Simulation summary

At the PBEsol level, LuGaPAs (Pmm2) (+1.6% biaxial strain in the (010) plane) (remark: doubtful: the gap is so narrow that the bands may be crossed or inverted) shows a computed smallest direct gap of 0.611 eV.

According to HSE06@PBE, PbGeO2 (Cm) has a computed smallest direct gap of 2.511 eV.